First-principles data

| compound | space group | system | functional | result |
|---|---|---|---|---|
| WTe₂ | - | sheet | PET-OMat-S+D3(BJ) (machine-learned potential) | lowest optical phonon frequency at Γ (imaginary shown as negative) 121.0 1/cm |
| ordered InP₀.₅Sb₀.₅ | P4̄m2, #115 | - | PBEsol+D3(BJ)-ATM | ΔEf -0.03 eV atom⁻¹ |